Compound, Symmetry, Case, Method, Remark, Result
LiMg2RuH7, P63/mmc, electrons, r2SCAN+SOC, -, Seebeck coefficient at 300 K (doping 1e+18 per cm³) -565 μV/K; Seebeck coefficient at 300 K (doping 1e+19 per cm³) -367 μV/K; Seebeck coefficient at 300 K (doping 1e+20 per cm³) -179 μV/K; Seebeck coefficient at 300 K (doping 1e+21 per cm³) -52 μV/K
SrTe2F10, C2/c, electrons, r2SCAN+SOC, -, Seebeck coefficient at 300 K (doping 1e+18 per cm³) -596 μV/K; Seebeck coefficient at 300 K (doping 1e+19 per cm³) -398 μV/K; Seebeck coefficient at 300 K (doping 1e+20 per cm³) -206 μV/K; Seebeck coefficient at 300 K (doping 1e+21 per cm³) -47 μV/K
MgZn₂(AsO₄)₂, P2₁/c, holes, HSE06+SOC, -, Seebeck coefficient at 300 K (doping 1e+18 per cm³) 758 μV/K; Seebeck coefficient at 300 K (doping 1e+19 per cm³) 560 μV/K; Seebeck coefficient at 300 K (doping 1e+20 per cm³) 362 μV/K; Seebeck coefficient at 300 K (doping 1e+21 per cm³) 169 μV/K
CuAl3Se5, P1, holes, HSE06+SOC, -, Seebeck coefficient at 300 K (doping 1e+18 per cm³) 539 μV/K; Seebeck coefficient at 300 K (doping 1e+19 per cm³) 344 μV/K; Seebeck coefficient at 300 K (doping 1e+20 per cm³) 177 μV/K; Seebeck coefficient at 300 K (doping 1e+21 per cm³) 89 μV/K
GaAlP₂, P4̄m2, holes, HSE06+SOC, -, Seebeck coefficient at 300 K (doping 1e+18 per cm³) 544 μV/K; Seebeck coefficient at 300 K (doping 1e+19 per cm³) 349 μV/K; Seebeck coefficient at 300 K (doping 1e+20 per cm³) 175 μV/K; Seebeck coefficient at 300 K (doping 1e+21 per cm³) 52 μV/K
Cd(CH₄N₂S)₂(SCN)₂·2H₂O, P1̄, holes, HSE06+SOC, "The holes are so heavy that they may hop rather than move in bands, which the calculation assumes", Seebeck coefficient at 300 K (doping 1e+18 per cm³) 696 μV/K; Seebeck coefficient at 300 K (doping 1e+19 per cm³) 498 μV/K; Seebeck coefficient at 300 K (doping 1e+20 per cm³) 300 μV/K; Seebeck coefficient at 300 K (doping 1e+21 per cm³) 103 μV/K
CaSn₄Se₅, Immm, holes, HSE06+SOC, -, Seebeck coefficient at 300 K (doping 1e+18 per cm³) 276 μV/K; Seebeck coefficient at 300 K (doping 1e+19 per cm³) 115 μV/K; Seebeck coefficient at 300 K (doping 1e+20 per cm³) 60 μV/K
VN, I4₁md, electrons in the conduction band, r2SCAN+SOC, "The undoped crystal's own electrons and holes change the coefficient by 10 μV/K or more up to 10¹⁹ per cm³ at 300 K, up to 10²⁰ at 600 K and up to 10²¹ at 900 K, and the second set's often at heavier doping and lower temperature too. Those values, of which some even have their sign reversed, hang on the gap, and on giving electrons and holes the same relaxation time. r2SCAN usually makes a gap too narrow. HSE06 gives these bands a gap of 0.34 eV", Seebeck coefficient at 300 K (doping 1e+18 per cm³) 75 μV/K; Seebeck coefficient at 300 K (doping 1e+19 per cm³) -122 μV/K; Seebeck coefficient at 300 K (doping 1e+20 per cm³) -242 μV/K; Seebeck coefficient at 300 K (doping 1e+21 per cm³) -100 μV/K
orthorhombic KCdF3, Pnma, electrons, HSE06+SOC, -, Seebeck coefficient at 300 K (doping 1e+18 per cm³) -403 μV/K; Seebeck coefficient at 300 K (doping 1e+19 per cm³) -212 μV/K; Seebeck coefficient at 300 K (doping 1e+20 per cm³) -67 μV/K
MgCdSe₂, R3m, holes, r2SCAN+SOC, -, Seebeck coefficient at 300 K (doping 1e+18 per cm³) 480 μV/K; Seebeck coefficient at 300 K (doping 1e+19 per cm³) 289 μV/K; Seebeck coefficient at 300 K (doping 1e+20 per cm³) 141 μV/K; Seebeck coefficient at 300 K (doping 1e+21 per cm³) 48 μV/K
CaSc₂Se₄, P2/m, holes, HSE06+SOC, -, Seebeck coefficient at 300 K (doping 1e+18 per cm³) 397 μV/K; Seebeck coefficient at 300 K (doping 1e+19 per cm³) 210 μV/K; Seebeck coefficient at 300 K (doping 1e+20 per cm³) 80 μV/K; Seebeck coefficient at 300 K (doping 1e+21 per cm³) 30 μV/K
Sb₂SiTe₄, R3̄m, electrons in the conduction band, r2SCAN+SOC, "The undoped crystal's own electrons and holes change the coefficient by 10 μV/K or more up to 10¹⁹ per cm³ at 300 K, up to 10²⁰ at 600 K and up to 10²⁰ at 900 K, and the second set's often at heavier doping and lower temperature too. Those values, of which some even have their sign reversed, hang on the gap, and on giving electrons and holes the same relaxation time. r2SCAN usually makes a gap too narrow. HSE06 gives these bands a gap of 0.13 eV", Seebeck coefficient at 300 K (doping 1e+18 per cm³) -55 μV/K; Seebeck coefficient at 300 K (doping 1e+19 per cm³) -174 μV/K; Seebeck coefficient at 300 K (doping 1e+20 per cm³) -87 μV/K; Seebeck coefficient at 300 K (doping 1e+21 per cm³) -64 μV/K